First-principles data

OH-terminated 4H-SiC(0001) (one OH per surface Si atom), reaction O-H* + Ru(dmbd)(CO)3 → O-Ru(CO)3(dmbd·H)* (Ru(dmbd)(CO)3 = tricarbonyl(2,3-dimethylbutadiene)ruthenium), 0.98 nm² periodic slab model; r2SCAN+rVV10 (remark: on the hexagonally stacked one of this polytype's two terraces); length of the new H-C bond in the product 1.12 Å; length of the new Ru-O bond in the product 2.13 Å
hydroxylated monoclinic ZrO2(-111), with 4.5 bridging OH per nm², carrying the product of Ru(dmbd)(CO)3 → Ru(dmbd)(CO)2* + CO, reaction Ru(dmbd)(CO)2* + H2 → RuH(CO)2(dmbd·H)*, 1.33 nm² cell; r2SCAN+rVV10; length of the new H-C bond in the product 1.12 Å; length of the new Ru-H bond in the product 1.65 Å